{"formula": "W monomer on Ta(110) with a quarter of the first-layer atoms replaced by Ir", "xc": "r²SCAN+rVV10", "remark": "the added element's arrangement is assumed", "energy change on swapping places with a surface atom [eV]": -0.510}
{"formula": "a single Co adatom on Ru(0001) with Sb in a quarter of its top layer", "xc": "PBEsol", "remark": "the added element's arrangement is assumed", "energy change on swapping places with a surface atom [eV]": -1.839}
{"formula": "lone Au ad-atom on Fe(100)", "xc": "RPBE", "energy change on swapping places with a surface atom [eV]": 0.596}
{"formula": "a single Co adatom on Al(110)", "xc": "r²SCAN+rVV10", "remark": "the adatom is metastable, as it's lower once it enters or rearranges the surface", "energy change on swapping places with a surface atom [eV]": -0.603}
{"formula": "lone Ir ad-atom on Pt(111)", "xc": "r²SCAN+rVV10", "remark": "the program warned about an electronic state", "energy change on swapping places with a surface atom [eV]": -0.822}